Simulation summary

Task: estimate the GGA-PBEsol result for HgAg$_4$ (space group Immm, No. 71) (remark: without LO-TO splitting).
Answer: ω$_{max}$(Γ) 156 cm-1

Task: estimate the SevenNet-0 (machine-learned potential) result for TiTaCoSi2 (space group I-4m2) (remark: without LO-TO splitting).
Answer: ω$_{max}$(Γ) 588 cm-1

Q: What does PET-OMat-S (machine-learned potential) give for Sr$_2$NiO$_3$Br (space group P4/nmm, No. 129) (remark: without LO-TO splitting)?
A: The ω$_{max}$(Γ) is 501 cm-1.

Q: What does MACE-MPA-0 (machine-learned potential) give for FeAg$_2$Al$_3$Ga$_3$ (space group P-62m, No. 189) (remark: without LO-TO splitting)?
A: The ω$_{max}$(Γ) is 293 cm-1.

Q: What does rigid-ion Morse (force field) give for MnZrO$_3$ (space group R3c, No. 161) (remark: without LO-TO splitting)?
A: The ω$_{max}$(Γ) is 872 cm-1.

Task: estimate the HSE result for Au$_3$TeO$_3$F$_3$ (space group R3, No. 146) (remark: without LO-TO splitting).
Answer: ω$_{max}$(Γ) 678 cm-1

Q: What does r²SCAN give for UReB$_3$ (space group P6$_3$/mmc, No. 194) (remark: without LO-TO splitting)?
A: The ω$_{max}$(Γ) is 958 cm-1.

Task: estimate the GGA-PBEsol result for AlBN$_2$ (space group P3m1, No. 156) (remark: without LO-TO splitting).
Answer: ω$_{max}$(Γ) 1019 cm-1

Q: What does GGA-PBEsol give for Ti$_5$Ga$_3$ (space group Cmmm, No. 65) (remark: without LO-TO splitting)?
A: The ω$_{max}$(Γ) is 287 cm-1.

Task: estimate the GGA-PBEsol result for LaMnSbO$_6$ (space group P312, No. 149) (remark: without LO-TO splitting).
Answer: ω$_{max}$(Γ) 673 cm-1

Q: What does HSE06+D3(BJ) give for C8H8Br4 (space group P21/c) (at 2 GPa) (remark: without LO-TO splitting)?
A: The ω$_{max}$(Γ) is 3166 cm-1.

Task: estimate the SevenNet-0 (machine-learned potential) result for RbNaRuF6 (space group P312) (remark: without LO-TO splitting).
Answer: ω$_{max}$(Γ) 537 cm-1

Task: estimate the PET-OMat-S (machine-learned potential) result for Zr$_{12}$Al$_5$GaN$_6$ (space group P-62m, No. 189) (remark: without LO-TO splitting).
Answer: ω$_{max}$(Γ) 511 cm-1

Task: estimate the PET-OMat-S (machine-learned potential) result for Nb4TaC5 (space group I4/m) (remark: without LO-TO splitting).
Answer: ω$_{max}$(Γ) 590 cm-1

Task: estimate the PET-OMat-S (machine-learned potential) result for LaY4 (space group R-3m) (remark: without LO-TO splitting).
Answer: ω$_{max}$(Γ) 128 cm-1

Q: What does MACE-MPA-0 (machine-learned potential) give for Cu4MnSi2S7 (space group C2) (remark: without LO-TO splitting)?
A: The ω$_{max}$(Γ) is 490 cm-1.